Computed values

Crystal  Theory  Spacing [Å]
Os(0001)/scheelite-structured CaMoO4(001)  r2SCAN+rVV10  1.93
Pt3Sn(111) on CaF2(111) (fluorite structure)  r2SCAN+rVV10  2.55
Pd(111)/rock salt-structured NaCl(110)  r2SCAN+rVV10  2.52
Tl(0001) on Sr-ended SrSnO3(010) (orthorhombic perovskite structure)  r2SCAN+rVV10  2.93